{"compound": "tetragonal HfTi4C5", "space_group": "I4/m", "system": "(100) slab, thickness t = 10.3 Å", "method": "GGA-PBEsol", "electron work function [eV]": 4.17}
{"compound": "monoclinic MoReS4", "space_group": "Pm", "system": "two-dimensional crystal, thickness of 2 layers", "method": "rVV10", "remark": "doubtful: the gap is so narrow that the bands may be inverted", "direction-averaged hole mass mh (harmonic mean) [m_e]": 0.906}